Simulation summary

compound; method; remark; binding energy [meV/Å²]; spacing [Å]; interface dipole [eV]
GaGeTe/ZrNCl vdW heterojunction; r2SCAN+rVV10; -; 12.12; 3.628; 0.06
GeH/HfSe₂ vdW heterojunction; r2SCAN+rVV10; unreliable, as it has next to no gap; 8.74; 2.705; -0.077
Mo₀.₂₅W₀.₇₅S₂/MoSeS vdW heterojunction; r2SCAN+rVV10; -; 17.68; 3.399; -0.029
BiI₃/BiClTe vdW heterojunction; r2SCAN+rVV10; -; 9.68; 3.764; -0.021
MgPSe₃/MoSi₂N₄ vdW heterojunction; r2SCAN+rVV10; -; 15.33; 3.426; 0.085
WS₂/WSi₂N₄ vdW heterojunction; r2SCAN+rVV10; -; 19.73; 3.349; 0.117
InSe/GaSe vdW heterojunction; r2SCAN+rVV10; -; 11.74; 3.525; 0.042
Mo₀.₂₅W₀.₇₅Te₂/MoSTe vdW heterojunction; r2SCAN+rVV10; -; 17.52; 3.943; 0.034